When the (11-20) surface of MnHgSeTe (space group P3m1) (6.6 Å film) is calculated with SevenNet-0 (machine-learned potential) (remark: not the ground state), the γ_surf is 0.20 J/m².
When the Co₂NiSi₆(100) surface (space group Immm) (7.6 Å thick) is calculated with LDA (remark: doubtful: it includes the strain energy of another functional's geometry), the γ_surf is 2.03 J/m².